Computed values

[HSE06] Ti3NiPd2Ge3 (Amm2), under uniaxial strain of +4.5% in the [100] direction: density of electronic states g(E) within roughly 0.2 eV on either side of the Fermi level = 0.317 states/eV per atom, E_strain = 13.23 meV per atom, applied uniaxial stress (σ > 0 for tension) = 6.741 GPa
[r2SCAN+rVV10] Au5Sn (R32), 20 GPa: density of electronic states g(E) within roughly 0.2 eV on either side of the Fermi level = 0.233 states/eV per atom